orthorhombic CdP2 was studied in r²SCAN+SOC, where its a-axis electrical conductivity per relaxation time σ/τ of the undoped material at 900 K equals 0.00036 ×10¹⁸ per Ω m s, its intrinsic electrical conductivity in the b direction divided by the relaxation time at 900 K equals 0.00051 ×10¹⁸ per Ω m s and its intrinsic σ/τ along c at 900 K equals 0.00066 ×10¹⁸ per Ω m s.
Zn2SnGeAs4 in I-4 was studied in HSE06+SOC, where its a-axis electrical conductivity per relaxation time σ/τ of the undoped material at 600 K equals 0.0010 ×10¹⁸ per Ω m s, its a-axis electrical conductivity per relaxation time σ/τ of the undoped material at 900 K equals 0.027 ×10¹⁸ per Ω m s, its intrinsic σ/τ along c at 600 K equals 0.0010 ×10¹⁸ per Ω m s and its intrinsic σ/τ along c at 900 K equals 0.025 ×10¹⁸ per Ω m s.
Ag3BiS3 in R3c was studied in r²SCAN+SOC (remark: The undoped crystal's own electrons and holes change the coefficient by 10 μV/K or more up to 10¹⁸ per cm³ at 900 K, and the second set's often at heavier doping and lower temperature too. Those values hang on the gap, and on giving electrons and holes the same relaxation time. r2SCAN usually makes a gap too narrow. HSE06 gives these bands a gap of 1.28 eV), where its a-axis electrical conductivity per relaxation time σ/τ of the undoped material at 600 K equals 0.0029 ×10¹⁸ per Ω m s, its a-axis electrical conductivity per relaxation time σ/τ of the undoped material at 900 K equals 0.062 ×10¹⁸ per Ω m s, its intrinsic σ/τ along c at 600 K equals 0.0022 ×10¹⁸ per Ω m s and its intrinsic σ/τ along c at 900 K equals 0.051 ×10¹⁸ per Ω m s.
AgVF6 in C2/m was studied in r²SCAN+SOC (remark: The undoped crystal's own electrons and holes change the coefficient by 10 μV/K or more up to 10¹⁹ per cm³ at 900 K, and the second set's often at heavier doping and lower temperature too. Those values hang on the gap, and on giving electrons and holes the same relaxation time. r2SCAN usually makes a gap too narrow. HSE06 gives these bands a gap of 2.10 eV), where its intrinsic σ/τ at 600 K equals 0.00069 ×10¹⁸ per Ω m s and its intrinsic σ/τ at 900 K equals 0.030 ×10¹⁸ per Ω m s.